| crystal | case | functional | remark | result |
|---|---|---|---|---|
| the reaction SiFI3* → SiI3* + F* on Si-terminated TaSi2(10-12) | - | harmonic transition-state theory on RPBE//rev-vdW-DF2 | the path may rise further; only an estimate, as no saddle converged; further bonds break past the saddle | log₁₀(k_−1/s⁻¹), reverse step, per site with θ = 1 for each reacting adsorbate, T = 300 °C 2.1; log10 of the reactive sticking coefficient at 300 °C -12.2 |
| wz-AlN with a cation-site Lu concentration of 33.3% | (0001) film at -2% biaxial strain, one quasi-random Al32Lu16N48 cell, single domain | r²SCAN+rVV10 | this method missed its lab check | effective piezoelectric coefficient d33,f of a clamped film along the film normal 5.88 pm/V |